First-principles data

VNiCl4I2 [C2/m]; r2SCAN+rVV10; average distance from the Ni site to its 4 nearest neighbors: 2.340 angstrom
I3 Ni3 Sb1 [Pm, #6]; r²SCAN; average distance from the Ni site to its 4 nearest neighbors: 2.499 angstrom
MgCd2Ni2O5 [Cm]; PBEsol; average distance from the Ni site to its 4 nearest neighbors: 1.906 angstrom